Calculated properties

crystal	case	functional	remark	activation barrier (from the adsorbed state) [eV]	transition-state energy (relative to the separated reactants) [eV]	reverse barrier [eV]	overall barrier (largest rise from any state to a later one) [eV]
α-cristobalite SiO2(101) with 4.9 single silanols per nm²	etch step (*O)2SiF2 + CHF3(g) → (*O)SiF3 + *OCHF2 (CHF3 breaking the Si-O back bond; once the site has reacted with 1 HF), 1.63 nm² cell	HSE06-D3(BJ)//r²SCAN+rVV10 with a ωB97M-V cluster correction	r2SCAN+rVV10 missed its lab check on barriers	2.52	2.27	2.21	2.52